Simulation summary

Compound; Symmetry; System; Method; Remark; Result
TaAl₃; I4/mmm, No. 139; Ta antisite on the Al site (TaAl), D0_22 phase, 2-fold Wyckoff position with site symmetry 4/mmm; DFT-r2SCAN; -; "relaxation volume in a 108-site supercell 5.6 Å³; QTAIM charge of the Ta antisite atom -0.09 e"
wurtzite GaN; -; Re-on-Ga substitution (ReGa), most favourable atomic arrangement for each defect charge; DD-r2SCAN; not checked against measurements; "relaxation volume at charge +1, Fermi level at the top of the valence band 4.2 Å³; trace of the relaxation volume tensor for q = +1, EF at the CBM 10.3 Å³; change in formation energy per unit tensile biaxial strain in the (001) plane for charge state +1 with the Fermi level at the valence band maximum -152 meV/%; dE_f/dε for uniaxial stress ∥ [100] (ε > 0 in tension, q = +1, EF = E_VBM, min. over orientations) -61 meV/%; strain coefficient of the formation energy (tension positive) for uniaxial loading along [100] with free lateral relaxation, most positive over orientations, charge +1, Fermi level at EV -46 meV/%"